Simulation summary

We ran DFT-PBEsol on beta-quartz-type aluminum phosphate (ε_biax = +1% in the (0001) plane) (remark: doubtful) and found that its hole effective mass mh* harmonically averaged over directions is 2.832 m₀. When Cu4ZrSnSe6 (space group Cm) is calculated with DFT (r2SCAN), the average volume per atom is 23 Å³/atom. We ran rev-vdW-DF2 on monoclinic sulfur trioxide (space group P21/c) (+3% equibiaxial strain in (001), other strain components zero) and found that its median optical transition energy is 10.04 eV, its ΔE vs. the undeformed cell is 1.955 meV per atom and its average in-plane stress (tensile positive) is 1.293 GPa. We ran TM on monoclinic PdPtB (space group P2/m) (remark: doubtful: it includes the strain energy of another functional's geometry) and found that its energy relative to the ordered Pmn21 structure is -12.76 meV per atom. We ran DFT-PBEsol on orthorhombic Mn4Cu3Al (space group Immm) (pressure: 12 GPa) and found that its density of states within about 0.2 eV of the Fermi energy is 0.797 states/eV per atom. We ran DFT-PBEsol on Cu2CdSnTe4 (space group I-42m) (-1.5% uniaxial strain along [100]) and found that its average volume per atom is 29 Å³/atom. We ran MACE-MPA-0 (machine-learned potential) on trigonal ordered Hf0.5Ti1.5SiC3 (space group P3m1) (uniaxial strain ε = +0.8% along [11-20]) and found that its average volume per atom is 13 Å³/atom. We ran PET-OMat-S (machine-learned potential) on Ga2Sn4BiAs (space group Aem2) and found that its isotropic shear modulus μ (Hill approximation) is 18.52 GPa, its E_Hill is 47.70 GPa, its highest Γ-point phonon frequency of the simulation cell is 207.1 1/cm, its energy relative to the ordered I-4 structure is 7.582 meV per atom, its Poisson's ratio (Voigt–Reuss–Hill average) is 0.288 and its speed of sound (longitudinal, polycrystalline) is 3.311 km/s. When trigonal YCuP2Se6 (space group P-31c) is calculated with rev-vdW-DF2, the electron effective mass m* is 0.79 m₀. When rhombohedral cesium hexafluorouranate(V) (space group R-3) is calculated with DFT-PBEsol, the incompressibility is 11 GPa. When Ge5SSe2Te2 (space group R-3m) (at 3 GPa) is calculated with MACE-MPA-0 (machine-learned potential), the average volume per atom is 23 Å³/atom. We ran DFT (r2SCAN) on Sc5Bi4S (space group I4/mmm) and found that its average volume per atom is 25 Å³/atom. We ran hybrid DFT (HSE06) on tetragonal Rb3NbO4 (space group I-42m) (ε_biax = +3% in the (100) plane) (remark: doubtful) and found that its hole effective mass mh* harmonically averaged over directions is 3.886 m₀. We ran DFT-PBEsol on orthorhombic CoReO4 (space group Cmmm) and found that its formation energy is -1.4 eV atom⁻¹. When MgMnSe2 (space group P-4m2) (at 3 GPa) is calculated with hybrid DFT (HSE06), the largest local spin magnetic moment μ_spin is 4.465 μB. When monoclinic CH7N7O4 (space group Pc) (ε_biax = +2.4% in the (001) plane) is calculated with rVV10, the ΔE vs. the undeformed cell is 0.529 meV per atom and the average in-plane stress (tensile positive) is 0.379 GPa. We ran DFT (r2SCAN) on tetragonal NaBaCdBi (space group P4/nmm) and found that its formation energy is -0.5 eV atom⁻¹. We ran PET-OMAD-S (machine-learned potential) on rhombohedral MgCd6S3Se4 (space group R3m) and found that its elastic stiffness constant C44 is 37.60 GPa, its Poisson's ratio (Voigt–Reuss–Hill average) is 0.297, its speed of sound (longitudinal, polycrystalline) is 4.297 km/s, its isotropic aggregate VS is 2.310 km/s and its Debye temperature (elastic) is 278.7 K. We ran DFT-PBEsol on triclinic ScAl3P4S12Se4 (space group P1) and found that its formation energy is -0.6 eV atom⁻¹. We ran hybrid DFT (HSE06) on tetragonal Ca2Ni4AgAs3 (space group P-4m2) and found that its calculated VBM–CBM gap is 0.0 eV. We ran HSE06+D3(BJ) on 1T-niobium disulfide and found that its formation energy is -1.2 eV atom⁻¹. In the lab, NbS2 (phase not stated) shows a formation enthalpy of -356 kJ/mol (298.15 K). We ran PET-OMAD-S (machine-learned potential) on trigonal Zn3Se2Te (space group P31m) (remark: without LO-TO splitting) and found that its highest Γ-point phonon frequency is 225 1/cm. We ran DFT-PBEsol on Sr2MgAg4Ga3 (space group P-4m2) and found that its density of states within about 0.2 eV of the Fermi energy is 0.510 states/eV per atom. We ran hybrid DFT (HSE06) on rhombohedral MgBe4SSe4 (space group R3m) and found that its calculated VBM–CBM gap is 3.0 eV. We ran hybrid DFT (HSE06) on orthorhombic Zr2NiAu (space group Pmc21) and found that its density of states within about 0.2 eV of the Fermi energy is 0.721 states/eV per atom. When cubic NaLuRhSb (space group F-43m) is calculated with DFT (r2SCAN), the cell parameter a is 6.715 Å, the ρ is 9.271 g cm⁻³ and the average nearest-neighbor distance ⟨dNN⟩ is 2.908 Å. We ran BEEF-vdW on monoclinic BaV3O8 (space group P21/m) and found that its net magnetization is 0.1 μB per atom. When tetragonal Li2CdSnS4 (space group I-42m) is calculated with PBEsol+D3(BJ), the incompressibility is 45 GPa. When triclinic C4Br4S3 (space group P-1) (ε_biax = -0.75% in the (010) plane) is calculated with r²SCAN+D3(BJ), the electron effective mass m* is 1.43 m₀. We ran DFT (r2SCAN) on trigonal Ca3Sc3Sn2TaO14 (space group P321) (pressure: 6 GPa) and found that its calculated Eg^dir is 3.638 eV. We ran DFT-PBEsol on tetragonal FePt6Cd (space group P4/mmm) and found that its density of states within about 0.2 eV of the Fermi energy is 0.773 states/eV per atom, its degree of spin polarisation around EF is -3.22 %, its largest local spin magnetic moment μ_spin is 3.176 μB and its M_orb for the most magnetic atomic species is 0.037 μB. We ran rVV10 on orthorhombic Ge2H6O2Te (space group Cmcm) and found that its hole effective mass mh* harmonically averaged over directions is 2.703 m₀.